Simulation summary

According to ωB97M-V//ωB97X-D3(BJ), the product complex of the gas-phase reaction CoCp(CO)2 + Si(CH3)(OSiH3)3 → Co(CH3)(CO)2 + Si(OSiH3)3(cyclo[CHCHCHCHCH]) (singlet; second reactant: a molecular model of a methyl; surface modeled: a low-k organosilicate) (remark: not checked against measurements) has an enthalpy relative to the separated reactants at 298 K of 137.6 kJ/mol.
At the r2SCAN + Landauer transport level, the asymmetric 48.6° grain boundary (2 -5 0)/(-14 -1 8) (Σ87) in fluorite CoSi2 (remark: this method missed its lab check on pure metals' clean boundaries; without spin, though a magnetic state lies lower) shows a specific resistance (resistance × area) of 2.77 fΩ m², a mean reflection coefficient for electrons arriving from the (2 -5 0) grain of 68.6 %, a mean reflection coefficient for electrons arriving from the (-14 -1 8) grain of 69.2 % and a Landauer conductance per unit area of 0.2484 ×10¹⁵ S/m².
According to HISS, an N dangling bond (backed by two Si) with S in place of the N near the interface of Si3N4 on Si(001) (a-Si3N4 side of interface 2, d = 0.6 Å) (remark: one site in one model; not checked against measurements) has a passivation reaction energy (negative if exothermic) exchanging atoms with orthorhombic S8 and N2 molecules (Fermi level at mid-gap of Si) of 0.87 eV.
According to r2SCAN+rVV10, an Al atom (bonded to 3 C, and to O of the surface) of intact adsorbed AlEt3 on Mo(110) with half a monolayer of O adsorbed at three-fold hollows in a (2×1) pattern (coverage 0.89 × 10¹⁴ cm⁻²) (remark: at best metastable, as a reacted form is lower) has an Al-C bond length (min) of 1.97 angstrom, a longest Al–C bond of 2.06 angstrom, a bond length between adsorbate Al and surface O of 1.86 angstrom and a z − z(top heavy atom of the adsorbate-free surface) of 1.5 angstrom.
At the r²SCAN level, Si-site P paired with Si-site P in β-silicon nitride (q = 0) shows a Bader partial charge q on one nitrogen atom lying 3.5 Å from the defect center of -2.29 e, a mean Bader charge per atom for 2 Si atoms lying 3.6 Å from the defect center of 3.08 e, a mean Bader charge per atom for 2 N atoms lying 3.7 Å from the defect center of -2.24 e and a Bader partial charge q on one nitrogen atom lying 4.2 Å from the defect center of -2.32 e.
According to r2SCAN+rVV10 on rev-vdW-DF2 geometries, an ordered monolayer of the aminosilane C14H16F17NSi (O-H* + R-SiMe2(NMe2) → O-SiMe2R* + HNMe2, R = 1H,1H,2H,2H-perfluorodecyl) on (0001)-oriented alpha-quartz SiO2 substrate with 9.7 geminal surface hydroxyls per nm² (1.95 × 10¹⁴ molecules/cm², 2 per cell) (remark: this kind of calculation missed its lab check; such changes were mostly too negative) has a work function shift ΔΦ on coating (vacuum-level step, excluding band bending) of -0.20 eV.
At the DD-PBE0 level, F_O in low-density a-InGaZnO4 (5.53 g/cm³) (O position, pre-defect bond distances (Å): 1.86 (Ga), 1.94 (Zn), 2.32 (In), 2.40 (In)) (remark: a learned potential made the glass; not checked against measurements; one site in one model) shows a (-1/+1) CTL below the CBM of -0.11 eV.
According to PBEsol on rescaled r2SCAN geometries (VASP), Te on As's site at the intrinsic stacking fault on (111) in GaAs [F-43m] (charge +1) (remark: not checked against measurements; uncertain by about 0.005 eV from the potential step across the fault) has a dopant segregation energy at the site closest to the fault plane, taken from the side of the polar fault with the lower dopant energy, negative values meaning segregation is favored of -0.044 eV.